First-principles data

Task: estimate the DFT-PBEsol result for a neutral Nb vacancy (V(Nb)) (site 2 of 2) in Ti₅Nb₃C₄ (space group Cm, #8) (24-atom supercell).
Answer: density of electronic states g(E) within roughly 0.4 eV on either side of the Fermi level 0.608 states/eV per atom

Q: What does DFT-r2SCAN give for V₅Co (space group Cmmm, #65)?
A: The density of electronic states g(E) within roughly 0.2 eV on either side of the Fermi level is 0.899 states/eV per atom.

Q: What does EAM (force field) give for the (0001) face of WCuAl (space group P3₁12, #151) (t_film = 10.6 Å)?
A: The surface energy per unit area is 1.5 J/m².

Q: What does PET-OMat-S (machine-learned potential) give for the (100) face of TaCo₄Ga₃ (space group I4/mmm, #139) (t_film = 6.1 Å)?
A: The surface energy per unit area is 1.6 J/m².